First-principles data

Task: estimate the GGA-PBEsol result for ordered W0.5Mo0.5IrCo2 (Amm2).
Answer: unit-cell edge length a 4.141 Å, unit-cell parameter b 5.263 Å, length of lattice vector c 9.062 Å, theoretical density 15.13 g/cm³ and average nearest-neighbour interatomic distance 2.540 Å